1. Ga2AgCuMn4 in Pm, in the V4CuAgGa2 lattice: vdW-DF2 density of electronic states g(E) within roughly 0.2 eV on either side of the Fermi level 1.023 states/eV per atom, spin polarization near the Fermi level 55.10 %, maximum site-projected spin moment 2.847 μ_B
2. C2H6Cd in P2_1/c, 1 GPa: HSE06+D3 calculated bandgap 4.92 eV
3. Ag2CdSiS2Se2 in C2, +1.6% biaxial strain in the (001) plane: GGA-PBEsol reciprocal of the direction-averaged inverse hole effective mass 1.010 m0, median photon energy of the optical transitions 4.579 eV, E_strained − E_unstrained 2.232 meV/atom, average in-plane stress (tensile positive) 1.010 GPa
4. InMnGaCl6 in P312, spins alternating (0001) planes: vdW-DF-C09 maximum site-projected spin moment 4.440 μ_B